Computed values

## Al6AsSb5 (space group #5)
GGA-PBEsol results
wavenumber of the lowest-lying optical phonon at the Brillouin zone centre (negative if imaginary): 61.99 cm⁻¹

## FePd9Zr2 (space group #123), substitutional tantalum on the zirconium site, 1/4 substitution
OFR2 results
remark: doubtful: it includes the strain energy of another functional's geometry
substitution energy E_sub: 1.29 eV

## AgPS4Zn (space group #82), substitutional silicon on the phosphorus site, 1/5 substitution
PBEsol+D3(BJ) results
remark: doubtful: it includes the strain energy of another functional's geometry
substitution energy E_sub: -0.48 eV

## YScTi2V2Ir4 (space group C222)
HSE06 hybrid DFT results
bulk elastic modulus: 180 GPa

## AsSn2Te (space group #160), (11-20) surface plane, slab thickness = 4.1 Å
GGA-PBEsol results
E_surf: 0.30 J m-2

## Ru2SiW, (110) slab, roughly 8 angstroms thick, using the ordered phase's crystallographic axes, outermost ruthenium atoms replaced by nickel
optPBE-vdW results
workfunction: 4.59 eV

## BCo3Sn (space group #221), neutral boron vacancy, supercell of 35 atoms
r2SCAN meta-GGA results
density of states within about 0.4 eV of the Fermi energy: 0.533 states/eV per atom
spin polarization near the Fermi level: -21.60 %
total spin moment ms of the cell: 18 Bohr magnetons
largest local spin magnetic moment μ_spin: 1.045 Bohr magnetons

## CuLa3 (space group #123), (110) surface plane, slab thickness = 7.7 Å
DFT-LDA results
remark: doubtful
density of states within about 0.2 eV of the Fermi energy: 1.540 states/eV per atom

## In2MgSr3 (space group #123), (110) surface plane, slab thickness = 11.5 Å
N12 results
remark: doubtful
density of states within about 0.2 eV of the Fermi energy: 0.807 states/eV per atom

## NbSnTi2 (space group #131), substitutional zirconium on the niobium site, 1/8 substitution
DFT-LDA results
density of states within about 0.4 eV of the Fermi energy: 1.418 states/eV per atom

## BiCu2La5 (space group #140), substitutional tin on the bismuth site, 1/4 substitution
r2SCAN meta-GGA results
unit-cell parameter a: 8.397 Å
unit-cell edge length c: 13.57 Å
average bond length at the dopant site (10 nearest neighbors): 3.458 Å
relative change in volume per atom: -0.340 %

## Bi2La3Te (space group #164), (11-20) surface plane, slab thickness = 4.6 Å
r2SCAN meta-GGA results
calculated Eg: 0.00 eV